Simulation summary

## ScIrGa2 [Cmcm]
r2SCAN results
quadrupole coupling size (Ir): 251 MHz
highest NQR line (Ir): 128 MHz

## intermetallic Sc$_{2}$AuAl$_{2}$ [P4/mbm, #127], 197Au Mössbauer parameters
r2SCAN results
quadrupole splitting (Au): 0.75 mm/s
field gradient Vzz (Au): 7.09 ×10²¹ V/m²
field gradient's asymmetry (Au): 0.00